First-principles data

[PBEsol on rescaled r²SCAN geometries] WC [P-6m2], Cl trapped at a vacancy of C (remark: not checked against measurements; the small cell strains the interstitial, raising its energy): log₁₀(N_vac/N_host) for a trapped Cl fraction of 0.5 at T = 100 °C = -104.4, log₁₀(N_vac/N_host) for a trapped Cl fraction of 0.5 at T = 400 °C = -57.6, log₁₀(N_vac/N_host) for a trapped Cl fraction of 0.5 at T = 800 °C = -35.9